First-principles data

Crystal, Space group, Theory, Calculated bandgap energy [eV]
KAg₂SbS₄, "I4̄2m, no. 121", G0W0 with spin-orbit coupling, 1.37